compound  symmetry  system  functional  remark  result
W  Pm$\bar{3}$n  vacancy-mediated hafnium diffusion, substitutional on the W site, paired with V_W  r2SCAN  this method missed its lab check on differences between solutes  diffusion activation energy at the equilibrium vacancy concentration 6.94 eV; activation energy of diffusion at a fixed vacancy concentration 3.18 eV
TiAl$_3$  I4/mmm  vacancy-mediated niobium diffusion, solute Nb substituted for Al plus an Al vacancy as the starting pair, whose minimum-energy configuration has Nb on the Ti site, rich conditions bounded by the pure elements or by vacancies forming spontaneously, ignoring competing phases  RPBE on r²SCAN geometries  the same calculation in r2SCAN missed its lab check; diffusion in real samples may be far faster  activation energy of diffusion with equilibrium vacancies, Ti-rich 2.73 eV; activation energy of diffusion with equilibrium vacancies, Al-rich 3.25 eV
Mo$_3$Si  Pm$\bar{3}$n  vacancy-mediated antimony diffusion, Mo-site species + V_Mo pair, chemical-potential range cut off by elemental precipitation or spontaneous vacancies, stability against other compounds not imposed  PBEsol on r²SCAN geometries  the same calculation in r2SCAN missed its lab check; an upper bound; diffusion in real samples may be far faster  activation energy of diffusion with equilibrium vacancies, Mo-rich 3.77 eV; activation energy of diffusion with equilibrium vacancies, Si-rich 3.27 eV
TiSi2  Cmcm  Mo migration by the vacancy mechanism, on Ti's site, paired with a vacancy of Ti, axes a < c < b, rich limits set by the pure elements or spontaneous vacancies, ignoring other compounds  optB86b-vdW on r²SCAN geometries  the same calculation in r2SCAN missed its lab check; diffusion in real samples may be far faster  activation energy of diffusion with equilibrium vacancies, Ti-rich 7.73 eV; activation energy of diffusion with equilibrium vacancies, Si-rich 6.03 eV
WC  P$\bar{6}$m2  vacancy-mediated palladium diffusion, W-site species + V_W pair, chemical-potential range cut off by elemental precipitation or spontaneous vacancies, stability against other compounds not imposed  r2SCAN  this method missed its lab check; diffusion in real samples may be far faster  activation energy of diffusion with equilibrium vacancies, W-rich 9.50 eV; activation energy of diffusion with equilibrium vacancies, C-rich 9.04 eV
Zr  P63/mmc  Pd migration by the vacancy mechanism, on Zr's site, paired with a vacancy of Zr  r2SCAN  this method missed its lab check on differences between solutes  diffusion activation energy at the equilibrium vacancy concentration 3.01 eV; activation energy of diffusion at a fixed vacancy concentration 0.72 eV
Ru$_2$Al$_3$  I4/mmm  vacancy-mediated hafnium diffusion, Al-site species + V_Al pair, chemical-potential range cut off by elemental precipitation or spontaneous vacancies, stability against other compounds not imposed  r2SCAN  this method missed its lab check; a lower, disordered structure isn't counted; an upper bound; diffusion in real samples may be far faster  activation energy of diffusion with equilibrium vacancies, Ru-rich 3.50 eV; activation energy of diffusion with equilibrium vacancies, Al-rich 4.78 eV
MoC  P$\bar{6}$m2  vacancy-mediated beryllium diffusion, Mo-site species + V_Mo pair, chemical-potential range cut off by elemental precipitation or spontaneous vacancies, stability against other compounds not imposed  r2SCAN  this method missed its lab check; diffusion in real samples may be far faster  activation energy of diffusion with equilibrium vacancies, Mo-rich 7.95 eV; activation energy of diffusion with equilibrium vacancies, C-rich 7.53 eV
RhAl  Pm$\bar{3}$m  vacancy-mediated zinc diffusion, Al-site species + V_Al pair, chemical-potential range cut off by elemental precipitation or spontaneous vacancies, stability against other compounds not imposed  PBEsol on r²SCAN geometries  the same calculation in r2SCAN missed its lab check; diffusion in real samples may be far faster  activation energy of diffusion with equilibrium vacancies, Rh-rich 2.23 eV; activation energy of diffusion with equilibrium vacancies, Al-rich 4.17 eV
Ni$_2$Al$_3$  P$\bar{3}$m1  vacancy-mediated antimony diffusion, Al-site species + V_Al pair, chemical-potential range cut off by elemental precipitation or spontaneous vacancies, stability against other compounds not imposed  optB86b-vdW on r²SCAN geometries  the same calculation in r2SCAN missed its lab check; an upper bound; diffusion in real samples may be far faster  activation energy of diffusion with equilibrium vacancies, Ni-rich 2.41 eV; activation energy of diffusion with equilibrium vacancies, Al-rich 3.44 eV
NbN  P$\bar{6}$m2  vacancy-mediated bismuth diffusion, N-site species + V_N pair, chemical-potential range cut off by elemental precipitation or spontaneous vacancies, stability against other compounds not imposed  r2SCAN  this method missed its lab check; an upper bound; diffusion in real samples may be far faster  activation energy of diffusion with equilibrium vacancies, Nb-rich 5.65 eV; activation energy of diffusion with equilibrium vacancies, N-rich 8.31 eV
Re  P6$_3$/mmc  vacancy-mediated bismuth diffusion, substitutional on the Re site, paired with V_Re  RPBE on r²SCAN geometries  the same calculation in r2SCAN missed its lab check on differences between solutes  diffusion activation energy at the equilibrium vacancy concentration 4.26 eV; activation energy of diffusion at a fixed vacancy concentration 1.13 eV